First-principles data

DFT-r2SCAN run on Ba5Sr2MgZn2 (P4/mbm, no. 127) finished: distance between the nearest barium and zinc atoms = 3.44 angstrom, distance between the nearest strontium and zinc atoms = 3.67 angstrom, distance between the nearest barium and magnesium atoms = 3.82 angstrom
DFT-r2SCAN run on Ac2Al2Ge (Cmcm, no. 63) finished: shortest Al–Al bond length = 2.62 angstrom, distance between the nearest aluminum and germanium atoms = 2.62 angstrom, distance between the nearest actinium and germanium atoms = 3.34 angstrom, distance between the nearest actinium and aluminum atoms = 3.38 angstrom
DFT-r2SCAN run on Ba5Ge2N6 (C2/c, no. 15) finished: distance between the nearest germanium and nitrogen atoms = 1.85 angstrom, distance between the nearest barium and nitrogen atoms = 2.59 angstrom
DFT-r2SCAN run on TiFe4Pd (F-43m) finished: shortest Fe–Fe bond length = 2.40 angstrom, distance between the nearest iron and palladium atoms = 2.82 angstrom, distance between the nearest titanium and iron atoms = 2.82 angstrom
DFT-r2SCAN run on Sr2MgPd4Si3 (P-4m2, no. 115) finished: distance between the nearest palladium and silicon atoms = 2.46 angstrom, distance between the nearest magnesium and palladium atoms = 2.59 angstrom, distance between the nearest strontium and palladium atoms = 3.29 angstrom
r²SCAN+U run on CaCuO2 (C2/m) finished: distance between the nearest copper and oxygen atoms = 1.99 angstrom, distance between the nearest calcium and oxygen atoms = 2.31 angstrom
r²SCAN+U+rVV10 run on C14H20MnN2O14 (P-1, no. 2) finished: distance between the nearest hydrogen and oxygen atoms = 0.97 angstrom, distance between the nearest hydrogen and carbon atoms = 1.08 angstrom, distance between the nearest nitrogen and oxygen atoms = 1.22 angstrom, distance between the nearest carbon and oxygen atoms = 1.25 angstrom, shortest C–C bond length = 1.38 angstrom, distance between the nearest manganese and oxygen atoms = 2.17 angstrom
r²SCAN+rVV10 run on CsTlTiTe3 (C2/c) finished: distance between the nearest titanium and tellurium atoms = 2.59 angstrom, distance between the nearest thallium and tellurium atoms = 3.25 angstrom, distance between the nearest cesium and tellurium atoms = 3.79 angstrom